PBEsol predicts that ordered Mo$_{1.5}$W$_{1.5}$Al$_{4}$ [Amm2] (remark: doubtful: the cell and its end members may not have kept one structure) has a mixing enthalpy with respect to I4/mmm W$_{3}$Al$_{4}$ and I4/mmm Mo$_{3}$Al$_{4}$ of 0.075 meV per atom.